DFT results

Within r2SCAN+rVV10, a (100)-oriented O12SW3 surface in #1 (remark: from the mean of two unlike faces; the crystal distorts in a learned potential) is found to have a semilocal electron affinity of 7.83 eV and a semilocal ionisation energy of 9.60 eV.
a (01-11)-oriented CDy2N2O2 surface in #164 was studied in r2SCAN (remark: 4f levels left out), where its semilocal electron affinity equals 1.54 eV and its semilocal ionisation energy equals 5.89 eV.